When the (11-20) surface of CaCu2S2 (space group P-3m1) (3.8 Å film) is calculated with r2SCAN+D4, the ionization energy is 4.09 eV.
When Al substituting for Sn in SnGeO4 (space group Cmmm) (25% Al) is calculated with SCAN (remark: doubtful), the cell spin magnetic moment is 0.185 μB and the largest local spin magnetic moment μ_spin is 0.045 μB.
When Si substituting for Sb (site 3 of 4) in In3Al2AsSb4 (space group C2) (1 in 12) is calculated with PBEsol, the substitutional energy is 1.06 eV.
When a neutral Ga vacancy defect (VGa) (site 3 of 5) in Ga₇AlP₈ (space group Pm, monoclinic) (32-atom cell, from the pure elements) is calculated with LDA (remark: doubtful: it includes the strain energy of another functional's geometry), the formation energy E_f is 4.69 eV.
We ran PET-OMAD-S (machine-learned potential) on Mg6ZnHgSe6Te2 (space group Cm) and found that its Voigt–Reuss–Hill shear modulus is 13.60 GPa, its Young's modulus (Voigt–Reuss–Hill average) is 37.00 GPa, its highest phonon frequency at q = 0 for the cell used in the calculation is 295.9 cm⁻¹, its ΔH_mix relative to Mg₃ZnSe₃Te (Pm) and Mg₃HgSe₃Te (Pm) is 0.521 meV/atom, its Poisson's ratio (Hill) is 0.360 and its speed of sound (longitudinal, polycrystalline) is 3.805 km/s.
We ran PBEsol on Pb2In3GaO8 (space group R-3m) and found that its orientationally averaged effective hole mass (harmonic average) is 1.033 m0 and its ΔH_mix relative to PbIn₂O₄ (Fd3̄m) and PbGa₂O₄ (Fd3̄m) is -11.20 meV/atom.
We ran PBEsol on the (010) facet of LiPoO₂Br (space group P2₁/m, monoclinic) (8.2 Å film) and found that its calculated smallest direct gap is 2.819 eV.
When a substitutional Pb impurity at the Bi site (PbBi) in SrBi₂O₄ (space group R3̄m, rhombohedral) (1 in 8) is calculated with r2SCAN+D3(BJ), the cell spin magnetic moment is 1 μB and the largest local spin magnetic moment μ_spin is 0.145 μB.
When Ba3Zr2O7 (space group I4/mmm) is calculated with r²SCAN, the mean atomic volume is 16.1 Å^3/atom.
We ran r2SCAN+SOC on NaNbRhIn (space group F4̄3m, cubic) and found that its calculated bandgap is 0.69 eV.
When a substitutional Si impurity at the B site (SiB) in Al₆BAs₇ (space group R3m, rhombohedral) (1 in 4) is calculated with r²SCAN, the substitutional energy is -1.06 eV.
We ran EAM (force field) on the (110) facet of Ta₅WMo₄ (space group P4/mmm, tetragonal) (9.0 Å film) and found that its surface energy γ is 2.17 J/m^2.
We ran r²SCAN on CaB2C2 (space group I4/mcm) and found that its mean atomic volume is 10.6 Å^3/atom.
When Ce₃YRh₄P₄ (space group C2, monoclinic) is calculated with r²SCAN, the theoretical density is 7.615 g/cm^3, the mean nearest-neighbour (NN) spacing is 2.573 angstrom, the unit-cell edge length a is 5.624 angstrom, the b-axis length is 14.41 angstrom, the lattice constant c is 5.623 angstrom and the β (conventional cell) is 90.28 degrees.
When a neutral Pb self-interstitial (Pbᵢ) in Pb₆SSe₃Te₂ (space group C2/m, monoclinic) (36-atom cell, from the pure elements) is calculated with HSE06 (remark: doubtful), the formation energy E_f is 2.24 eV.
We ran r2SCAN+D3(BJ)+SOC on the (001) facet of LaPdIn₂ (space group Cmcm, orthorhombic) (18.7 Å film) and found that its E_vac − EF is 3.94 eV.